1. (11-20) LaPdAs surface (space group No. 194), 4.4 Å film: PET-OMAD-S (machine-learned potential) surface energy 1.1 J/m^2
2. johachidolite CaAlB3O7, neutral vacancy on the Al sublattice, 48-atom cell: DFT (r2SCAN) average outward displacement of the defect's nearest neighbors 0.145 angstrom, maximum host-atom displacement 0.247 angstrom
3. (11-20) GdCuO2 surface (space group No. 166), 5.4 Å film: DFT (PBEsol) surface energy 1.0 J/m^2
4. ZrPtNi4 (space group No. 216), neutral vacancy on the Ni sublattice, 24-atom cell, from the pure elements: DFT (LDA) (remark: doubtful: it includes the strain energy of another functional's geometry) formation energy E_f 1.9 eV
5. Hf5SSe9 (space group No. 8), two-dimensional crystal, 1 layer: rev-vdW-DF2 calculated min. direct gap 0.642 eV
6. In7P5As2 (space group I-4m2), Zn substituting for In (site 2 of 4), 1 in 14: hybrid DFT (HSE06) calculated E_gap (HOMO-LUMO) 0.000 eV
7. PtCo2Ni2Al5 (space group Cm): DFT (PBEsol) cell length a 7.089 angstrom, length of lattice vector b 4.082 angstrom, c-axis length 8.702 angstrom, mass per unit volume 7.741 g/cm^3, mean nearest-neighbour distance 2.448 angstrom, average distance between Ni and its 8 nearest neighbours 2.496 angstrom
8. Nb4B2SnAs (space group No. 187): MACE-MPA-0 (machine-learned potential) softest optical mode frequency at q = 0 (negative if unstable) 89.16 cm⁻¹
9. Nb4GeC2Sb (space group No. 187): hybrid DFT (HSE06) calculated VBM–CBM gap 0.0 eV
10. (100) LaNi2BiAs surface (space group No. 129), 8.8 Å film: DFT (PBEsol) (remark: doubtful: the cells may differ in a second way, such as a distortion that only some of them made, so their differences needn't come from the stated change) near-Fermi-level density of states (DOS, window half-width ≈ 0.2 eV) 0.681 states/eV per atom
11. La3AlTl3Sn2 (space group Cm): DFT (r2SCAN) average distance between Tl and its 6 nearest neighbours 3.083 angstrom, average distance between Al and its 6 nearest neighbours 3.033 angstrom
12. HfIrCoAl (space group No. 216), neutral vacancy on the Al sublattice, 32-atom cell: DFT (r2SCAN) average outward displacement of the defect's nearest neighbors 0.042 angstrom, maximum host-atom displacement 0.051 angstrom